An isolated Ti solute atom in cubic antiperovskite manganese copper nitride was studied in r2SCAN meta-GGA (remark: it replaces Mn), where its solution energy at the solubility limit equals 1.41 eV, its misfit volume ΔV equals 1.4 Å³ per solute atom and its magnetic moment of the solute atom equals -0.4 Bohr magnetons.
An isolated Te solute atom in SrPdSn3 [I4mm] was studied in r2SCAN meta-GGA (remark: it replaces Sn), where its solution energy at the solubility limit equals 1.85 eV and its misfit volume ΔV equals 7.3 Å³ per solute atom.